DFT results

Q: What does r2SCAN+SOC give for ordered Mg0.5Zn0.5Ag (110) (Fm-3m) (9.0 Å film)?
A: The density of states within about 0.2 eV of the Fermi energy is 0.323 states/eV per atom.

Q: What does DFT-LDA give for HfIrGe (P6_3mc)?
A: The density of states within about 0.2 eV of the Fermi energy is 0.616 states/eV per atom.